Simulation summary

gaseous IrH(CO), name: carbonylhydridoiridium | ωB97M-V//ωB97X-D3(BJ) | Ir(6s) character of the attached electron's orbital at the anion's equilibrium geometry: 50 % | Ir(5d) character of the attached electron's orbital at the anion's equilibrium geometry: 46 % | RMS radius of the excess-electron orbital in the relaxed anion: 1.6 Å